DFT results

Within SCAN, Pd2Cu2Zn (I4/mmm, tetragonal) is found to have a density of states N(E) averaged over approximately EF ± 0.2 eV of 0.239 states/eV per atom.
Within rMS-RPBEl, alpha-Sr2VO4 (biaxially strained by +3% in the (001) plane, cell otherwise fixed) is found to have a density of states N(E) averaged over approximately EF ± 0.2 eV of 0.487 states/eV per atom, a spin polarization near EF of 99.98 %, a maximum spin magnetic moment on a single atom of 1.020 μ_B, a ΔE vs. the undeformed cell of 18.76 meV per atom and a mean biaxial stress (tension positive) of 6.188 GPa.